First-principles data

Formula, Case, Functional, Remark, Activation energy from the adsorbed reactant [eV]
the reaction Al(CH3)3I* → Al(CH3)3* + I* on Mo(111), -, r2SCAN+rVV10//rev-vdW-DF2, the same calculation in rev-vdW-DF2 missed its lab check, 0.22
the reaction cyclo[C(C(C)(CH2))CCHC(CH3)(O)CHCH]* → cyclo[C(C(C)(CH2))CCC(CH3)(O)CHCH]* + H* on Ru(10-11), -, r2SCAN+rVV10//rev-vdW-DF2, the same calculation in rev-vdW-DF2 missed its lab check, 0.64
the reaction Ir(C2H4)(acac)* → Ir(C2H4)* + acac* on Ir(211), acac: acetylacetonate, RPBE//rev-vdW-DF2, -, 0.23
CH2CHCH(ads) → CHCHCH(ads) + H(ads) on the Ni(111) surface, -, r2SCAN+rVV10//rev-vdW-DF2, the same calculation in rev-vdW-DF2 missed its lab check, 0.50